First-principles data

crystal  system  theory  remark  pressure coefficient of the transition level's height above the valence band (+1/0) [meV/GPa]  pressure coefficient of the transition level's depth below the conduction band (+1/0) [meV/GPa]
rhombohedral perovskite lanthanum aluminate  pair made of an O-site vacancy and Ca incorporated on the La sublattice, most favourable atomic arrangement for each defect charge  DD-r2SCAN  rough, as the host's stress is far from linear; not checked against measurements  -2  -6